crystal; symmetry; functional; result
Li3Pm2DyTe6; C2/m; r2SCAN+rVV10; conduction-band effective mass 0.39 m₀
ZrVAs; I4/mmm; r2SCAN + SOC; "orbital moment of V for c-axis magnetisation -0.017 Bohr magnetons; V orbital moment for magnetization along the a axis -0.013 Bohr magnetons"
CuZnAl; Pnma; r2SCAN; "spectral width of the indefinite-permittivity range 0.00 eV; average imaginary part of the interband relative permittivity (800–2500 nm) 28"
BaLaPdSe3; Cmcm; r2SCAN+rVV10; "volume-normalised absorption cross-section of a small spherical particle in water over 400–700 nm 4.3 μm²/μm³; volume-normalised absorption cross-section of a small spherical particle in water over 700–1350 nm 7.9 μm²/μm³"
CsRb2PaO4; C2/m; r2SCAN; "number of electrons in occupied 5f states per Pa atom 1.5; band center ε_5f − E_VBM of occupied Pa states -1.24 eV; number of electrons in occupied 2p states per O atom 4.9; band center ε_2p − E_VBM of occupied O states -1.54 eV"
ScMgCu4Al2; P4/mmm; r2SCAN; "imaginary part of the interband dielectric function at 3 eV 11; imaginary part of the interband dielectric function at 5 eV 7.4"
C3H8N4O2; P2_1/c; r2SCAN+rVV10; "electron effective mass along [010] 5.8 m₀; me* at 30° from [101] 6.3 m₀; me* at 16° from [10−1] 19 m₀"
Sm3GaO6; Cmc2_1; r2SCAN; "Pugh ratio (K/G) 2.36; longitudinal sound velocity 5.61 km/s; transverse sound velocity 2.92 km/s; vm 3.27 km/s; Debye temp. 401 K; κ_min 1.1 W m-1 K-1"
LiRuF5; C2/c; r2SCAN; volume per atom 12.8 Å³ per atom
Mg4Pd2In3; C2/m; r2SCAN; "shortest Mg–Pd distance 2.70 Å; shortest Pd–In distance 2.80 Å"
Ba2Sr2Pd; P4/mmm; r2SCAN; "Bader partial charge averaged over Ba sites 0.87 e; Bader partial charge averaged over Sr sites 0.09 e; Bader partial charge averaged over Pd sites -1.91 e"
La2CrTaN5; P2_1; HSE06; calculated minimum direct band gap 1.16 eV
D019 Co3Pt; -; r2SCAN; net spin moment 1.51 Bohr magnetons per atom
Sc2MgSiC; P4/mmm; r2SCAN; "number of electrons in occupied 3d states per Sc atom 1.8; Sc 3d-band center vs. EF (occupied states) -2.39 eV; number of electrons in occupied 3p states per Si atom 3.6; Si 3p-band center vs. EF (occupied states) -2.12 eV; number of electrons in occupied 2p states per C atom 3.8; C 2p-band center vs. EF (occupied states) -2.49 eV"
CaY2MgAu4; R-3m; r2SCAN; "number of electrons in occupied 4d states per Y atom 2.4; Y 4d-band center vs. EF (occupied states) -2.56 eV; number of electrons in occupied 5d states per Au atom 9.7; Au 5d-band center vs. EF (occupied states) -4.90 eV"
RbPuTe4; P4/nbm; r2SCAN+rVV10 shifted to the HSE06 gap; "calculated absorption onset energy minus bandgap 0.05 eV; E_onset (direct absorption, α = 10/μm) 1.83 eV; α_dir(589 nm) 16 per μm; theoretical maximum power conversion efficiency of a 0.5 μm thick solar cell from direct absorption 31.7 %"
Hf6Rh5Ir; Immm; r2SCAN; "L* value 68; CIELAB a* 17; colour coordinate b* 8; C* (CIELAB color) 19"
Rb2HfBr4F2; C2/m; r2SCAN+rVV10; "number of electrons in occupied 4p states per Rb atom 6.0; band center ε_4p − E_VBM of occupied Rb states -9.24 eV; number of electrons in occupied 5d states per Hf atom 1.8; band center ε_5d − E_VBM of occupied Hf states -3.09 eV; number of electrons in occupied 4p states per Br atom 5.5; band center ε_4p − E_VBM of occupied Br states -1.42 eV"
La6Ir2PtAu3; C2/m; r2SCAN; volume per atom 28.2 Å³ per atom
KTlTcBr6; P-31c; r2SCAN+rVV10; volume per atom 34.4 Å³ per atom
MnZn6; R-3m; r2SCAN; highest spin moment in any atom-centred sphere 3.66 Bohr magnetons
GeAsP; P2_1; r2SCAN+rVV10; bulk modulus K 34 GPa
Tl2Hg2RhO6; C2/m; r2SCAN; ΔEf -0.64 eV per atom
Sr2Pt4AuSb3; P-4m2; r2SCAN; "ħω_p (intraband, unscreened) 4.40 eV; smallest principal Drude plasma energy ħω_p 3.37 eV; lowest bulk plasmon energy 13.05 eV; solar-weighted absorptance of an optically thick sample 46 %; visible light transmittance of a 10 nm film 28 %; spectral width of the indefinite-permittivity range 0.00 eV"